DFT results

## rhombohedral NaNbN2 (R-3m)
GW (G0W0 from r2SCAN) results
calculated E_gap: 1.8 eV

## monoclinic CoMnO2(OH)2 (Pm)
r2SCAN meta-GGA results
calculated E_gap: 0.7 eV

## orthorhombic MgH(BH4) (P212121)
DD-RSH-CAM results
calculated E_gap: 9.6 eV

## orthorhombic CsPd3TlPb4 (Pmmm)
r2SCAN meta-GGA results
calculated E_gap: 0.0 eV